rVV10 gives monoclinic V₂S₅ (#11) a formation energy of -0.70 eV/atom.

PBEsol gives BaCaMg (Imma) (remark: without LO-TO splitting) a highest optical phonon frequency at Γ of 203 cm⁻¹.

mBEEF predicts that Ti5TaAu2 (P-4m2) has a density of states N(E) averaged over approximately E_F ± 0.2 eV of 0.715 states/eV per atom.

rMS-RPBEl predicts that GaAl3PSb3 (Cm) has a V/N of 27.5 A^3/atom.

r2SCAN+D4 predicts that tetragonal Cs₂TeI₄ (#139) has a theoretical smallest valence-to-conduction band gap at the same k-point of 1.825 eV.

SevenNet-l3i5 (machine-learned potential) gives tetragonal WNb₂Rh₃ (#123) a formation energy of -0.27 eV/atom.

r2SCAN predicts that Pd4CuIn3 (P4/mmm) (on the lattice of Pd4CuAl3) has an intrinsic resistivity at 300 K of 4.4 uOhm cm.

MACE-MPA-0 (machine-learned potential) predicts that tetragonal Ni₅InTe (#123) has a minimum optical phonon frequency ω_min at the Γ point (imaginary modes negative) of 87.04 cm⁻¹.

PBEsol predicts that tetragonal Li₂LaInO₄ (#121) (remark: without LO-TO splitting) has a highest optical phonon frequency at Γ of 532 cm⁻¹.

PBEsol gives triclinic ordered Ag₂ZnSiSe₁.₅S₂.₅ (#1) a minimum optical phonon frequency ω_min at the Γ point (imaginary modes negative) of 31.62 cm⁻¹, an orientationally averaged electronic relative permittivity ε_r,∞ of 7.337 and a directionally averaged long-wavelength refractive index of 2.709.

PBEsol predicts that tetragonal MgNaAgSnS₄ (#82) has a minimum optical phonon frequency ω_min at the Γ point (imaginary modes negative) of 47.91 cm⁻¹, an orientationally averaged electronic relative permittivity ε_r,∞ of 5.644 and a directionally averaged long-wavelength refractive index of 2.376.

r2SCAN+SOC gives CaPtIn2 (Cmcm) a density of states N(E) averaged over approximately E_F ± 0.4 eV of 0.379 states/eV per atom.

vdW-DF2 predicts that rhombohedral KGaSSe (#160) has a theoretical energy band gap of 0.56 eV.

HSE06+D3 gives orthorhombic Bi₂S₃ (shear strain of +2.4% between the [010] and [100] directions) a theoretical energy band gap of 2.11 eV. Measurements on unstrained Bi2S3 (orthorhombic, Pnma) find a band gap of 1.25 eV.

r2SCAN gives tetragonal WPtNi₂ (#119) a density of states N(E) averaged over approximately E_F ± 0.2 eV of 0.623 states/eV per atom, an average band velocity magnitude at E_F of 3.326 10⁵ m/s, a direction-averaged ω_p of 4.054 eV, a Drude plasma frequency for light polarized in the basal plane of 4.672 eV, an intraband plasma frequency ω_p (E ∥ c) of 2.378 eV and a ρ × λ (directional average) of 11.62 10⁻¹⁶ Ω m².

SG4 predicts that AlO (Imm2) has a V/N of 14.6 A^3/atom.